Simulation summary

Q: What does r2SCAN+rVV10 give for a free-standing (112) slab of tetragonal (P42/nmc) Hf0.5Zr0.5O2 with 8 cation layers (indexed with a = 3.6 Å, b = 3.6 Å, c = 5.2 Å, alternating Hf/Zr layers, coverage of 1 HF per 37 Å² surface cell on each side) (remark: not checked against measurements; it may have no barrier to the lower form; sensitive to the arrangement of H; only metastable)?
A: The interlayer separation Δz between cation planes 7 and 8 (plane 1 on the higher-vacuum-level side) is 1.662 Å.

Q: What does r2SCAN+rVV10 give for a free-standing (100) film of 8 cation layers cut from tetragonal (P42/nmc) HfO2 (indexed on a 3.6 × 3.6 × 5.2 Å cell, with 1 × (O replaced by 2 F) on each face per 37 Å² cell) (remark: not checked against measurements; it may have no barrier to the lower form; only metastable)?
A: The interlayer separation Δz between cation planes 7 and 8 (plane 1 on the higher-vacuum-level side) is 1.433 Å.